Calculated properties

Within r²SCAN with the gap of G₀W₀@r²SCAN, with independent particles, Bi2SnS4 (R-3m) (gap: G0W0, wavelength: 365, period: 100, width: 30, height: 150) is found to have a real part of the film's complex refractive index at 365 nm of 4.14 and a film extinction coefficient at 365 nm of 3.15.

Ga4GeSe4 (Pa-3, cubic) was studied in HSEsol, where its ΔH_f equals -0.57 eV per atom.

Within r²SCAN+D4, the Hg7Ge5F18(11-22) surface (P321, trigonal) (remark: perhaps lowered by a distortion) is found to have a specific surface energy of 0.18 J/m2.

LiO3 (Imm2) was studied in hybrid DFT (HSE06), where its theoretical energy band gap equals 3.18 eV.

the CrNiSb2(01-12) surface (P-3m1, trigonal) was studied in DFT (r2SCAN), where its specific surface energy equals 0.85 J/m2.

PbCuOSe (P4/nmm, tetragonal) was studied in r²SCAN, from the optical spectrum, where its ħω_p (Drude) equals 2.78 eV.

Within r²SCAN+U, SrThV2O8 (P2_1/c, monoclinic) is found to have an average volume per atom of 13.7 Å3/atom.

Within r²SCAN+rVV10, Mg2HgSe3 (Cc, monoclinic) is found to have an elastic shear modulus of 15 GPa and a Young's modulus E of 42 GPa.